Computed values

[GGA-PBEsol] (11-20) Co3PdNi2 surface in P3m1, t_film = 7.6 Å: net spin moment = 1.2 Bohr magnetons per atom
[r²SCAN] CoPtCu2 in I-4m2 (remark: doubtful: the run may have ended in a false, metastable or unconverged electronic or spin state): net spin moment = 0.6 Bohr magnetons per atom
[r²SCAN+rVV10] MnSnSe4 in P2/m: net spin moment = 0.5 Bohr magnetons per atom
[TASK] CrGa2Sb2 in Ibam: net spin moment = 0.6 Bohr magnetons per atom
[r²SCAN] (010) Mn6Co5Ga surface in Cmmm, t_film = 12.0 Å: net spin moment = 2.4 Bohr magnetons per atom
[HISS] Hf5Co4Zn in P4/mmm: net spin moment = 0.4 Bohr magnetons per atom
[GGA-PBEsol] (001) FeBi2F8 surface in C2/m, t_film = 8.8 Å: net spin moment = 0.4 Bohr magnetons per atom
[GGA-PBEsol] SrCoNiP2 in I-4m2: net spin moment = 0.1 Bohr magnetons per atom
[GGA-PBEsol] GdCr2Si2 in I4/mmm, (100) surface, 3.8 Å film (remark: doubtful): net spin moment = 1.3 Bohr magnetons per atom
[rVV10] CoSeBr in Pmmn, two-dimensional crystal, 2-layer stack: net spin moment = 0.0 Bohr magnetons per atom
[HSE12] YbVO3 in Pnma: net spin moment = 0.2 Bohr magnetons per atom
[HSE12s] Fe2GeO5 in Cmcm, (010) surface, 9.8 Å film: net spin moment = 1.2 Bohr magnetons per atom
[DFT-LDA] Co11Pb4Si in Pm-3m: net spin moment = 0.7 Bohr magnetons per atom
[HSE] Sc2Co3Ga in P63/mmc, (10-10) surface, 12.9 Å film: net spin moment = 0.6 Bohr magnetons per atom
[GGA-PBEsol] (11-20) GdCd2 surface in P6/mmm, t_film = 9.8 Å: net spin moment = 2.5 Bohr magnetons per atom
[r²SCAN] (100) YMn2Ge2 surface in I4/mmm, t_film = 5.8 Å: net spin moment = 1.6 Bohr magnetons per atom